Q: What does PBEsol+D3(BJ) give for a neutral As vacancy in cristobalite-type BAsO4 (I-4) (30-atom cell, from the pure elements) (remark: doubtful: it includes the strain energy of another functional's geometry)?
A: The formation energy is 8.09 eV.

Q: What does GGA-PBEsol give for TaNbN₂ (Imm2)?
A: The compression modulus is 352 GPa.

Task: estimate the WC result for a film, in (100) orientation, of AgAl₃ (~10 Å thick ({111} of the parent cubic lattice), outermost Al replaced by Sn).
Answer: work function 4.07 eV

Q: What does GGA-PBEsol give for MnNiTe₂ (101̄0) (P3̄m1) (3.5 Å thick)?
A: The surface energy γ is 0.58 J m-2.

Task: estimate the r²SCAN result for Pb substituting for Li in LiH (R-3m) (under -2.4% of biaxial strain in the (111) plane, 1 in 16) (remark: doubtful: it includes the strain energy of another functional's geometry).
Answer: substitutional energy 5.44 eV

Task: estimate the LDA result for an ultrathin sheet of PbBr₂ (lead bromide) (P6₃mc) (1-layer).
Answer: ionization energy 7.02 eV

Q: What does LDA give for LaSbTe (P4/nmm) (remark: doubtful)?
A: The electronic DOS in a window of about ±0.4 eV centered on the Fermi energy is 0.219 states/eV per atom.

Task: estimate the SevenNet-l3i5 (machine-learned potential) result for Ni₂InBi (Pmn2₁).
Answer: V/N 17.7 Å^3/atom

Q: What does SevenNet-l3i5 (machine-learned potential) give for a neutral lithium interstitial defect (Liᵢ) in In₆Ga₂PAs₇ (Pm) (vs. pure elements, 32 atoms/cell)?
A: The formation energy is -0.41 eV.

Task: estimate the GGA-PBEsol result for hafnium replacing yttrium (Hf_Y) in NaLiY₂S₄ (C2/m) (12.5% Hf-doped).
Answer: lattice constant a 12.87 angstrom, lattice constant b 3.858 angstrom, cell length c 6.685 angstrom, mean dopant–neighbour distance over the 6 closest atoms 2.573 angstrom and atomic volume change ΔΩ/Ω0 -2.049 %

Task: estimate the PBE+D3(BJ) result for In2SeS (R3m) (remark: without LO-TO splitting).
Answer: maximum zone-center phonon frequency (no LO-TO splitting) 264 1/cm

Q: What does HSE give for a neutral S vacancy in a sheet of ZrS2 (36-atom cell) (remark: doubtful: the k-mesh, or the interpolation on it, may be too coarse)?
A: The ionization energy is 5.10 eV.

Q: What does GGA-PBE give for a film, in (0001) orientation, of Ag (silver) (≈14 Å thick, Ag → In substitution at the outermost Ag sites)?
A: The average nearest-neighbour interatomic distance is 2.935 angstrom, the height difference Δz between the highest and lowest atoms is 12.42 angstrom and the minimum distance d_min from a substitution site to any atom in the rest of the slab is 3.113 angstrom.

Task: estimate the r²SCAN result for Pt₄GeSi₃ (Pm) (remark: doubtful: the average over energy may be far from the value at the Fermi level itself, and can even change the other way).
Answer: electronic DOS in a window of about ±0.4 eV centered on the Fermi energy 0.242 states/eV per atom

Task: estimate the PBE+D3(BJ) result for the (110) surface of Ca2ZnN2 (I4/mmm) (10.0 Å film).
Answer: conduction band minimum below the vacuum level 2.57 eV

Q: What does mBJ give for Ca4SnPbO8 (P2/m)?
A: The harmonic average of the effective mass of holes over crystal directions is 3.106 m_0.